Task: estimate the DFT (r2SCAN) result for HgZn4S5 (space group No. 82) (+1.6% equibiaxial strain in (001)).
Answer: minimum optical phonon frequency ω_min at the Γ point (imaginary modes negative) 55.75 cm⁻¹, mean clamped-ion dielectric constant 5.980 and zero-frequency electronic refractive index (directional average) 2.445

Q: What does AM05 give for LaBiAl2O6 (space group Imm2) (-3% uniaxial strain along [100])?
A: The calculated smallest direct gap is 3.561 eV.

Q: What does SCAN+rVV10 give for HfNbVN3 (space group Cm)?
A: The DOS within ~0.2 eV of EF is 0.555 states/eV per atom.

Task: estimate the r²SCAN+D3(BJ)-ATM result for Ti2RhSi2 (space group No. 127).
Answer: E_form -1.0 eV atom⁻¹